Calculations on an Al atom occupying an In lattice site adjacent to a Zn atom occupying an In lattice site (Al_In–Zn_In) in bixbyite diindium trioxide (Ia-3, no. 206) (charge 0, spin 1/2, on the In site with 6 O at a mean 2.18 Å and the In site with 6 O at a mean 2.19 Å, about C1 symmetry, nucleus: In with 6 O at 2.12 to 2.24 Å, 2.24 Å from the atom with the most spin) with r2SCAN on HSE06 geometries (remark: a lower, rearranged state exists) yield an indium-115 quadrupole coupling constant eQV_zz/h of -148 MHz and a Voronoi spin population of the atom of -0.007 electrons.